PBEsol+D3(BJ) predicts that AlInGa4SeS5 [Cm] (remark: doubtful: it includes the strain energy of another functional's geometry) has an excess enthalpy over a mechanical mixture of Cm In2Ga4SeS5 and Cm Al2Ga4SeS5 of -0.575 meV per atom.